DFT results

Calculations on ZnI* → Zn* + I* on Mo(110) with harmonic transition-state theory on RPBE//rev-vdW-DF2 yield a log10 of the backward rate constant in s⁻¹ (300 °C, per site at unit coverages) of 10.0. With harmonic transition-state theory on optB88-vdW//rev-vdW-DF2, we obtain for RhCl(CO)* dissociation to RhCl* + CO* on CO-precovered Rh(211) (5.6 CO nm⁻²) (supercell area of 1.07 nm²) (remark: the same calculation in rev-vdW-DF2 missed its lab check on clean surfaces' barriers; the saddle has no imaginary mode on a rigid slab; the saddle is mainly another motion than the bond's breaking) a log10 of the backward rate constant in s⁻¹ (300 °C, per site at unit coverages) of 10.8.